ωB97X-D3(BJ) predicts that the transition state of the gas-phase ligand exchange Rh(CH2CHCH2)(CO)2 + SiCl(CH3)3 → RhCl(CO)2 + Si(CH2CHCH2)(CH3)3 (singlet path, step 2 of 2) has a r(Rh–C) of the scissile bond of 2.33 Å, a MBO of the Rh–C bond that breaks in the reaction of 0.87, a r(Si–Cl) of the scissile bond of 3.46 Å, a MBO of the Si–Cl bond that breaks in the reaction of 0.00, a Rh-Cl internuclear distance for the bond formed in going from reactants to products of 2.35 Å and a MBO of the Rh–Cl bond that forms in the reaction of 0.82.
ωB97X-D3(BJ) predicts that the post-reactive complex in the gas-phase reaction of Rh(CH2CHCH2)(CO)2 with PH3 to give Rh(PH2)(CO)2 and CH3CHCH2 (total electron spin 0) has a r(Rh–C) of the scissile bond of 2.21 Å, a MBO of the Rh–C bond that breaks in the reaction of 1.16, a r(H–P) of the scissile bond of 5.01 Å, a MBO of the H–P bond that breaks in the reaction of 0.00, a Rh-P internuclear distance for the bond formed in going from reactants to products of 2.34 Å and a MBO of the Rh–P bond that forms in the reaction of 0.91.
ωB97X-D3(BJ) predicts that the reactant complex of the gas-phase ligand exchange Rh(EtCp)(chd) + AlCl3 → Rh(chd)Cl + Al(EtCp)Cl2 (singlet; chd: 1,3-cyclohexadiene) has a r(Rh–C) of the scissile bond of 2.23 Å, a MBO of the Rh–C bond that breaks in the reaction of 1.57, a r(Al–Cl) of the scissile bond of 2.11 Å, a MBO of the Al–Cl bond that breaks in the reaction of 1.15, a Rh-Cl internuclear distance for the bond formed in going from reactants to products of 5.13 Å and a MBO of the Rh–Cl bond that forms in the reaction of 0.00.